reduced-density amorphous InGaZnO₄ (ρ = 4.75 g cm⁻³), Zn atom (bonded to 5 O; 2.93 Å from the defect) at interstitial H (charge -1; as H on metal; nearest metals Ga at 1.6 Å, In at 2.9 Å, Zn at 2.9 Å, In at 3.1 Å and Zn at 3.1 Å) by LAK on r2SCAN geometries (remark: such values missed their lab check; a learned potential made the glass; the structure isn't a minimum in HSE06; usually not the lowest form at this charge; includes a lasting rearrangement of the glass) => ⁶⁷Zn C_Q 17.4 MHz